DFT results

We ran PBE0@PBE on a (110) thin film of InN (around 11 Å in thickness) and found that its theoretical smallest valence-to-conduction band gap at the same k-point is 1.446 eV.
We ran rev-vdW-DF2 on a 2D slab of Si3H in P-3m1, trigonal (1L) and found that its theoretical smallest valence-to-conduction band gap at the same k-point is 1.429 eV.
When the (010) KSb2 surface in C2/m, monoclinic (slab thickness = 8.4 Å) is calculated with HSE06@PBE, the theoretical smallest valence-to-conduction band gap at the same k-point is 0.692 eV.
When Li4AgCuSb2 in R3m is calculated with PBE0+D3(BJ)-ATM, the theoretical smallest valence-to-conduction band gap at the same k-point is 1.771 eV.